Calculated properties

crystal; case; theory; remark; result
*HCHO → *CH₂ + *O on the Al/Ru-terminated RuAl(110) facet; -; harmonic transition-state theory on r2SCAN+rVV10//rev-vdW-DF2; "the same calculation in rev-vdW-DF2 missed its lab check on barriers; the slab's lower magnetic state isn't used"; "log10 k_f(200 °C) in s⁻¹ 5.6; log10 k_f(300 °C) in s⁻¹ 6.9; log10 k_f(400 °C) in s⁻¹ 7.9; log10 of the backward rate constant in site⁻¹ s⁻¹ at 300 °C and unit coverages -1.2; log10 of the reaction probability per gas-surface collision at 300 °C 0.0"
surface reaction Al(CH₃)₃Cl(ads) + NiCl(ads) → Al(CH₃)₂Cl(ads) + Ni(CH₃)Cl(ads) on Al-terminated NiAl(100); -; harmonic transition-state theory on optB88-vdW//rev-vdW-DF2; "the same calculation in rev-vdW-DF2 missed its lab check on barriers; a bond is so stretched that an adsorbate may be little more than its pieces; the saddle has no imaginary mode on a rigid slab; close to its periodic image, so may depend on the cell's size"; "log10 of the forward rate constant in s⁻¹ at 200 °C, per site at unit coverages 6.3; log10 of the forward rate constant in s⁻¹ at 300 °C, per site at unit coverages 7.5; log10 of the forward rate constant in s⁻¹ at 400 °C, per site at unit coverages 8.3"
reaction Al(N(CH3)2)(acac)* → Al(acac)* + N(CH3)2* on Al/Cu-terminated θ-CuAl2(101); acac: acetylacetonate; harmonic transition-state theory on optB88-vdW//rev-vdW-DF2; the same calculation in rev-vdW-DF2 missed its lab check on barriers; "log10 k_f(200 °C) in s⁻¹ 4.2; log10 k_f(300 °C) in s⁻¹ 6.1; log10 k_f(400 °C) in s⁻¹ 7.4; log10 of the backward rate constant in site⁻¹ s⁻¹ at 300 °C and unit coverages 11.5"
the reaction H2* → 2 H* on Ni-terminated δ-Ni2Si(100) (axes b < a < c) precovered with 13.4 Si per nm²; 1.05 nm² cell; harmonic transition-state theory on optB88-vdW//rev-vdW-DF2; the same calculation in rev-vdW-DF2 missed its lab check on clean surfaces' barriers; "log10 k_f(200 °C) in s⁻¹ 1.9; log10 k_f(300 °C) in s⁻¹ 3.2; log10 k_f(400 °C) in s⁻¹ 4.2; log10 of the reaction probability per gas-surface collision at 300 °C -8.1"
surface reaction CH₃OH(ads) → CH₃(ads) + OH(ads) on CO-covered Ru(0001) (9.8 CO per nm²); 1.02 nm² cell; harmonic transition-state theory on r2SCAN+rVV10//rev-vdW-DF2; "the same calculation in rev-vdW-DF2 missed its lab check on clean surfaces' barriers; the barrier may be too high, as the path starts above the reactants' lowest state"; "log10 k_f(200 °C) in s⁻¹ -6.3; log10 k_f(300 °C) in s⁻¹ -2.7; log10 k_f(400 °C) in s⁻¹ -0.1; log10 of the backward rate constant in site⁻¹ s⁻¹ at 300 °C and unit coverages -8.3; log10 of the reactive sticking coefficient at 300 °C, neglecting site blocking by the layer -10.0"
reaction Ta(NH3)(Cp)* → Ta(NH3)* + (Cp)* on N-terminated ε-TaN(10-11); -; harmonic transition-state theory on rev-vdW-DF2; "this method missed its lab check on barriers; the barrier may be far too high, as the path may not begin at the reactant's lowest pose; DFT didn't follow the whole path"; "log10 k_f(200 °C) in s⁻¹ -0.7; log10 k_f(300 °C) in s⁻¹ 2.1; log10 k_f(400 °C) in s⁻¹ 4.1; log10 of the backward rate constant in site⁻¹ s⁻¹ at 300 °C and unit coverages 7.2"
the reaction SiH2Cl2* → SiH2Cl* + Cl* on Si-terminated tetragonal WSi2(112) precovered with 4.0 N(CH3)2 per nm²; 1.24 nm² cell; harmonic transition-state theory on r2SCAN+rVV10//rev-vdW-DF2; "the same calculation in rev-vdW-DF2 missed its lab check on clean surfaces' barriers; the barrier may be too high, as the path starts above the reactants' lowest state"; "log10 k_f(200 °C) in s⁻¹ 0.5; log10 k_f(300 °C) in s⁻¹ 2.4; log10 k_f(400 °C) in s⁻¹ 3.8; log10 of the backward rate constant in site⁻¹ s⁻¹ at 300 °C and unit coverages -3.6; log10 of the reactive sticking coefficient at 300 °C, neglecting site blocking by the layer -10.5"
reaction AlH3(N(CH3)3)* → AlH2(N(CH3)3)* + H* on Rh(111) precovered with 1.9 acac per nm²; 1.57 nm² cell, acac: acetylacetonate; harmonic transition-state theory on r2SCAN+rVV10//rev-vdW-DF2; "the same calculation in rev-vdW-DF2 missed its lab check on clean surfaces' barriers; it may split as it lands; the slab's lower magnetic state isn't used; may be too fast, as any rise to the separated fragments isn't counted"; "log10 k_f(200 °C) in s⁻¹ 13.0; log10 k_f(300 °C) in s⁻¹ 13.1; log10 k_f(400 °C) in s⁻¹ 13.1"
SiI₂OC(CH₃)(CHC(CH₃)(O))(a) → acac(a) + SiI₂(a) on CoSi₂ (110) with Co/Si termination; acac: acetylacetonate; harmonic transition-state theory on RPBE//rev-vdW-DF2; -; "log10 k_f(200 °C) in s⁻¹ 8.0; log10 k_f(300 °C) in s⁻¹ 8.8; log10 k_f(400 °C) in s⁻¹ 9.3"
reaction Ir(cod)(Cp)* → Ir(cyclo[CCHCHCHCH])(cod)* + H* on Ir(111) precovered with 7.4 O per nm²; 1.61 nm² cell, cod: 1,5-cyclooctadiene; harmonic transition-state theory on RPBE//rev-vdW-DF2; "the barrier may be too high, as the path starts above the reactants' lowest state; may be too fast, as any rise to the separated fragments isn't counted; the reactant is unbound in this method, so this means little"; "log10 k_f(200 °C) in s⁻¹ 1.8; log10 k_f(300 °C) in s⁻¹ 3.8; log10 k_f(400 °C) in s⁻¹ 5.2"
decomposition of adsorbed Hf(NH₂)I₃ to adsorbed HfI₃ and adsorbed NH₂ on Hf/N-terminated HfN(100); -; harmonic transition-state theory on optB88-vdW//rev-vdW-DF2; the same calculation in rev-vdW-DF2 missed its lab check on barriers; "log10 k_f(200 °C) in s⁻¹ -1.8; log10 k_f(300 °C) in s⁻¹ 0.8; log10 k_f(400 °C) in s⁻¹ 2.6; log10 of the backward rate constant in site⁻¹ s⁻¹ at 300 °C and unit coverages 11.7"
reaction MoCp(CO)2(NO)* → MoCp(CO)2* + NO* on Mo(110) precovered with 11.4 O per nm²; 1.75 nm² cell; harmonic transition-state theory on rev-vdW-DF2; "this method missed its lab check on clean surfaces' barriers; the layer rearranges into a higher form than its reference, and a lower one may exist; the layer has a lower arrangement that the search missed; may be too fast, as any rise to the separated fragments isn't counted"; "log10 k_f(200 °C) in s⁻¹ 3.9; log10 k_f(300 °C) in s⁻¹ 5.6; log10 k_f(400 °C) in s⁻¹ 6.8"
the reaction CCHCHCCHC* → CHCCHCHC* + C* on Mo/Si-terminated tetragonal MoSi2(110); -; harmonic transition-state theory on rev-vdW-DF2; this method missed its lab check on barriers; "log10 k_f(200 °C) in s⁻¹ -4.3; log10 k_f(300 °C) in s⁻¹ -1.1; log10 k_f(400 °C) in s⁻¹ 1.1; log10 of the backward rate constant in site⁻¹ s⁻¹ at 300 °C and unit coverages -0.2"
cleavage of chlorine from surface-bound Al(CH₃)₂Cl₂, with Al(CH₃)₂Cl and Cl both staying adsorbed, on Ni₂Al₃(101̄1) terminated by aluminum; -; harmonic transition-state theory on r2SCAN+rVV10//rev-vdW-DF2; the same calculation in rev-vdW-DF2 missed its lab check on barriers; "log10 k_f(200 °C) in s⁻¹ 11.0; log10 k_f(300 °C) in s⁻¹ 11.2; log10 k_f(400 °C) in s⁻¹ 11.3; log10 of the backward rate constant in site⁻¹ s⁻¹ at 300 °C and unit coverages 9.0"
iodine transfer from adsorbed SiHI₂ to the Si-terminated HfSi(210) surface (b < c < a setting) to form adsorbed SiHI; -; harmonic transition-state theory on optB88-vdW//rev-vdW-DF2; "the same calculation in rev-vdW-DF2 missed its lab check on barriers; an adsorbate has partly split"; "log10 k_f(200 °C) in s⁻¹ 11.0; log10 k_f(300 °C) in s⁻¹ 11.2; log10 k_f(400 °C) in s⁻¹ 11.4"
reaction AlH₂Br* → AlHBr* + H* on Al-terminated D023-ZrAl₃(110); -; harmonic transition-state theory on optB88-vdW//rev-vdW-DF2; the same calculation in rev-vdW-DF2 missed its lab check on barriers; "log10 k_f(200 °C) in s⁻¹ 9.8; log10 k_f(300 °C) in s⁻¹ 10.5; log10 k_f(400 °C) in s⁻¹ 10.9; log10 of the backward rate constant in site⁻¹ s⁻¹ at 300 °C and unit coverages 11.9; log10 of the reaction probability per gas-surface collision at 300 °C 0.0"